Computed values

1. Zn₂Si (space group Fm3̄m), (001) biaxial strain, ε = -2%: HSE volume 16.8 Å³ per atom
2. IrAg₂Co₃ (space group P2/m): r²SCAN (remark: without LO-TO splitting) highest zone-center phonon frequency 258 cm⁻¹
3. Mg3ZnO4 (space group P-43m): r²SCAN theoretical band gap 3.37 eV
4. HfNi₆Ge (space group P6̄m2): SCAN+rVV10 density of states within about 0.2 eV of the Fermi level 0.471 states/eV per atom
5. LaHTe₂ (space group P2₁/m): PBEsol+D3(BJ) (remark: doubtful: it includes the strain energy of another functional's geometry) formation energy -0.80 eV per atom
6. Pb₂MgSnTe₄ (space group R3m): GGA-PBEsol mean electron effective mass 0.15 electron masses
7. NbVMo₂ (space group Imm2): HSE12s density of states within about 0.2 eV of the Fermi level 0.563 states/eV per atom, mean Fermi velocity 5.970 10⁵ m/s
8. InAlS₂ (space group C2/c): GGA-PBEsol bulk modulus 24 GPa